Simulation summary

RhPd3Sn4 (No. 6)
functional: r2SCAN
nearest-neighbour Rh–Sn distance: 2.62 Å
nearest-neighbour Pd–Sn distance: 2.64 Å

Hf3PtCu2 (No. 164)
functional: r2SCAN
nearest-neighbour Hf–Cu distance: 2.67 Å
nearest-neighbour Hf–Pt distance: 2.81 Å

BiInNbO6 (No. 102)
functional: r2SCAN
nearest-neighbour Nb–O distance: 1.93 Å
nearest-neighbour In–O distance: 2.14 Å
nearest-neighbour Bi–O distance: 2.19 Å

AuGa (No. 63)
functional: r2SCAN
nearest-neighbour Au–Ga distance: 2.60 Å

Ca2Y3Te6 (No. 12)
functional: r2SCAN+rVV10
nearest-neighbour Y–Te distance: 3.07 Å
nearest-neighbour Ca–Te distance: 3.13 Å

CuCr2O7·2H2O (No. 14)
functional: r2SCAN+rVV10
nearest-neighbour O–H distance: 0.98 Å
nearest-neighbour Cr–O distance: 1.58 Å
nearest-neighbour Cu–O distance: 1.93 Å

gamma-ErH3
functional: r2SCAN
nearest-neighbour Er–H distance: 2.10 Å
dNN(H–H): 2.10 Å

TlBaVS4 (No. 11)
functional: r2SCAN+rVV10
nearest-neighbour V–S distance: 2.13 Å
nearest-neighbour Ba–S distance: 3.12 Å
nearest-neighbour Tl–S distance: 3.22 Å

Ir4Pt (Immm)
functional: r2SCAN
dNN(Ir–Ir): 2.69 Å
dNN(Pt–Pt): 2.73 Å

CsKSnO3 (No. 63)
functional: r2SCAN
nearest-neighbour Sn–O distance: 1.94 Å
nearest-neighbour K–O distance: 2.60 Å
nearest-neighbour Cs–O distance: 3.02 Å

AgCu2F4 (No. 15)
functional: r2SCAN+U
nearest-neighbour Cu–F distance: 1.89 Å
nearest-neighbour Ag–F distance: 2.44 Å

Zr3Ir2Si3 (No. 63)
functional: r2SCAN
nearest-neighbour Ir–Si distance: 2.38 Å
nearest-neighbour Zr–Si distance: 2.73 Å